PET-OMAD-S (machine-learned potential) gives ordered MoAs0.5Sb0.5 (P-6m2, #187) a volume of 17.3 Å³ per atom.

PBE+U predicts that Zn2MgO3 (P3m1, #156) (+1% uniaxial strain along [0001]) has a volume of 11.6 Å³ per atom.